Simulation summary

Crystal; Symmetry; Case; Functional; Volume [A^3/atom]
ZrWO5; No. 107; -; PBEsol; 19.5
ordered Sn0.5GeSi1.5N4; No. 6; -1% axial strain in the [010] direction; PET-OMat-S (machine-learned potential); 12.1